## BaMgN3Ta in Cmcm
DFT-r2SCAN results
ΔH_f: -1.32 eV atom⁻¹

## KNdO12P4 in P21
DFT-r2SCAN results
principal component of the electric field gradient at the potassium site: 2.21 ×10²¹ V/m²
(V_xx − V_yy)/V_zz at the K site: 0.66
magnitude of the K quadrupole coupling constant: 3.23 MHz
K NQR frequency ν_NQR (highest line): 1.73 MHz

## Te6TiV2 in P-1
r2SCAN+rVV10 results
elastic constant C24: -1.6 GPa
elastic constant C25: -1.5 GPa
elastic constant C26: -10.2 GPa
elastic constant C34: -1.4 GPa
elastic constant C35: -6.1 GPa
elastic constant C36: -2.6 GPa

## I6KLuRb2 in Fm-3m
r2SCAN+rVV10 results
principal component of the electric field gradient at the rubidium site: 0.00 ×10²¹ V/m²
principal component of the electric field gradient at the potassium site: 0.00 ×10²¹ V/m²
principal component of the electric field gradient at the lutetium site: 0.00 ×10²¹ V/m²
principal component of the electric field gradient at the iodine site: 12.5 ×10²¹ V/m²
(V_xx − V_yy)/V_zz at the I site: 0.00
magnitude of the I quadrupole coupling constant: 207 MHz

## Fr2PbBr2Cl2 in I4/mmm
r2SCAN+rVV10 results
∂E_g/∂p: -125 meV/GPa
computed band-gap deformation potential dE_g/d ln V: 2.37 eV
computed dE_g^dir/d ln V: 2.37 eV
bulk modulus: 18.9 GPa

## Hf2Co3Zn2 in C2/m
DFT-r2SCAN results
magnetic moment: 0.44 Bohr magnetons per atom

## C4H4BaO6 in P212121
r2SCAN + SOC results
valence-band spin-splitting energy: 17 meV
conduction-band spin splitting: 2 meV

## La2N2Pd in I4/mmm
DFT-r2SCAN results
N 2p PDOS per atom integrated over occupied states: 3.9
N 2p-band center vs. VBM (occupied states): -2.10 eV

## Al3Nb2Zn in P63/mmc
DFT-r2SCAN results
average net Bader charge per Nb atom: 0.41 e
average net Bader charge per Zn atom: -1.52 e

## Cu2Li2NpS4 in C2/m
r2SCAN shifted to the HSE06 gap results
long-wavelength refractive index: 2.59
high-frequency dielectric constant: 6.72
refractive index at 589 nm: 2.98
static electronic birefringence: 0.410
birefringence (λ = 589 nm): 0.921
optical absorption edge at 1 μm⁻¹ (direct transitions only): 1.84 eV

## AsBaZn in C2/m
r2SCAN+rVV10 results
computed energy gap: 0.00 eV

## Ge6N11Y3 in P4bm
DFT-r2SCAN results
effective mass of electrons in the (001) plane: 0.64 m0
c-axis electron effective mass: 0.87 m0